CaIrGe (Pnma)
functional: r2SCAN meta-GGA
quadrupole coupling size (Ir): 116 MHz
highest NQR line (Ir): 64.3 MHz

Ag4GeO5 (I4)
functional: r2SCAN shifted to the HSE06 gap
direct absorption at 589 nm: 39 per μm

LuNpON (Pmma)
functional: r2SCAN meta-GGA
states at the Fermi level: 0.18 per eV per atom

BaAu4Ge2 (C2/m)
functional: r2SCAN meta-GGA
field gradient Vzz (Ba): -3.72 ×10²¹ V/m²
field gradient Vzz (Au): -22.6 ×10²¹ V/m²
field gradient's asymmetry (Au): 0.44

non-crystalline O75W25, Cr dopant on a W site (Cr_W), ⟨…⟩ over sites
functional: HSE06 hybrid DFT
remark: this method failed its lab check; a learned potential made the glass
transition level above valence band (-2/-3): 2.55 eV
transition level below conduction band (-2/-3): 1.22 eV

CaNiO3 (P63mc)
functional: GW (G0W0 from r2SCAN)
computed band gap: 2.7 eV

Cu2MgGaS4 (I-42m)
functional: r2SCAN meta-GGA
elastic constant (C66): 20.6 GPa

RbAg2AuSe2 (Pnnm), 197Au Mössbauer spectroscopy
functional: r2SCAN+rVV10
quadrupole splitting (Au): -3.54 mm/s
field gradient Vzz (Au): -33.0 ×10²¹ V/m²
field gradient's asymmetry (Au): 0.25

Ca8Bi3Sb3 (C2)
functional: r2SCAN+rVV10
rms displacement at 298 K (Ca, a): 0.119 Å
rms displacement at 298 K (Ca, b): 0.118 Å
rms displacement at 298 K (Ca, c): 0.117 Å
rms displacement at 298 K (Bi, a): 0.118 Å
rms displacement at 298 K (Bi, b): 0.115 Å
rms displacement at 298 K (Bi, c): 0.116 Å

ScCoRuIn (F-43m)
functional: r2SCAN+SOC
orbital moments (spins along [1 −1 1], Sc): -0.006 μB
orbital moments (spins along [1 −1 1], Ru): 0.011 μB
orbital moments (spins along [110], Sc): -0.005 μB

YIrH5 (Immm)
functional: r2SCAN meta-GGA
field gradient Vzz (Ir): 38.3 ×10²¹ V/m²
field gradient's asymmetry (Ir): 0.20
quadrupole coupling size (Ir): 756 MHz
highest NQR line (Ir): 381 MHz

In2TeSe (P-6m2), hole-type charge carriers
functional: r2SCAN+SOC
remark: The undoped crystal's own electrons and holes change the coefficient by 10 μV/K or more up to 10¹⁸ per cm³ at 600 K and up to 10¹⁹ at 900 K, and the second set's often at heavier doping and lower temperature too. Those values, of which some even have their sign reversed, hang on the gap, and on giving electrons and holes the same relaxation time. r2SCAN usually makes a gap too narrow. HSE06 gives these bands a gap of 0.59 eV
Seebeck coefficient at 600 K (doping 1e+21 per cm³): 31 μV/K

AuGa5Te8 (C2)
functional: r2SCAN+rVV10
field gradient Vzz (Au): 2.19 ×10²¹ V/m²
field gradient's asymmetry (Au): 0.40
quadrupole coupling size (Au): 29.0 MHz
highest NQR line (Au): 14.9 MHz

Ag2AuZn (I4/mmm)
functional: r2SCAN meta-GGA
field gradient Vzz (Au): 1.71 ×10²¹ V/m²
field gradient's asymmetry (Au): 0.00
quadrupole coupling size (Au): 22.6 MHz
highest NQR line (Au): 11.3 MHz

Ta2Rh5Pt (Pbam)
functional: r2SCAN meta-GGA
field gradient Vzz (Pt): -5.25 ×10²¹ V/m²
field gradient's asymmetry (Pt): 0.13

HgZnTe2 (Pmc21)
functional: r2SCAN+rVV10
field gradient Vzz (Hg): -4.51 ×10²¹ V/m²
field gradient's asymmetry (Hg): 0.05
quadrupole coupling size (Hg): 42.2 MHz
highest NQR line (Hg): 21.1 MHz